First-principles data

Q: What does DFT-PBEsol give for Ti₈₀Si₂₀ (amorphous) (quenched from the melt) (remark: a learned potential made the glass)?
A: The typical spacing between each silicon atom and the closest other silicon atom is 3.55 Å, the Si-to-closest-Ti separation (typ.) is 2.53 Å and the typical spacing between each titanium atom and the closest other titanium atom is 2.65 Å.

Q: What does DFT-PBEsol give for randomly placed Si vacancies in osmium monosilicide (OsSi) (space group No. 221) (concentration 12% on the silicon sublattice, 6.1 per 100 sites overall)?
A: The typical Si–Si NN distance is 2.89 Å, the typical dNN(Si→Os) is 2.46 Å and the typical Os–Os NN distance is 2.88 Å.

Task: estimate the DFT-PBEsol result for randomly placed Si atoms on W sites in tungsten monocarbide (WC) (space group No. 187) (concentration 24% on the tungsten sublattice, 11.8 per 100 sites overall) (remark: some light atoms bonded to each other).
Answer: typical Si–Si NN distance 2.86 Å, typical dNN(Si→W) 2.66 Å, typical dNN(Si→C) 1.97 Å, typical W–W NN distance 2.81 Å, typical dNN(W→C) 2.14 Å and typical C–C NN distance 2.76 Å

Q: What does DFT-PBEsol give for randomly placed Zr atoms on Si sites in zirconium monosilicide (ZrSi) (space group No. 63) (concentration 12% on the silicon sublattice, 6.2 per 100 sites overall)?
A: The typical Si–Si NN distance is 2.45 Å, the typical dNN(Si→Zr) is 2.70 Å and the typical Zr–Zr NN distance is 3.00 Å.

Q: What does DFT-PBEsol give for randomly placed Si atoms on Mo sites in Mo5Si3 (space group I4/mcm) (6.2 per 100 lattice sites, or 10% of the Mo sites)?
A: The typical Si–Si NN distance is 2.45 Å, the typical dNN(Si→Mo) is 2.51 Å and the typical Mo–Mo NN distance is 2.72 Å.

Q: What does DFT-PBEsol give for randomly placed W atoms on Si sites in pentatungsten trisilicide (W₅Si₃) (space group No. 140) (concentration 17% on the silicon sublattice, 6.2 per 100 sites overall)?
A: The typical Si–Si NN distance is 3.28 Å, the typical dNN(Si→W) is 2.52 Å and the typical W–W NN distance is 2.65 Å.

Task: estimate the DFT-PBEsol result for randomly placed Hf atoms on Si sites in hafnium monosilicide (HfSi) (space group No. 62) (concentration 12% on the silicon sublattice, 6.2 per 100 sites overall).
Answer: typical Si–Si NN distance 2.47 Å, typical dNN(Si→Hf) 2.67 Å and typical Hf–Hf NN distance 2.94 Å

Q: What does DFT-PBEsol give for randomly placed Si atoms on Ta sites in tantalum(III) nitride (TaN) (space group No. 225) (concentration 24% on the tantalum sublattice, 12.0 per 100 sites overall) (remark: the perfect host distorts too; many defects may have changed form on relaxing)?
A: The typical Si–Si NN distance is 2.80 Å, the typical dNN(Si→Ta) is 2.94 Å, the typical dNN(Si→N) is 1.78 Å, the typical Ta–Ta NN distance is 2.85 Å, the typical dNN(Ta→N) is 2.15 Å and the typical N–N NN distance is 2.62 Å.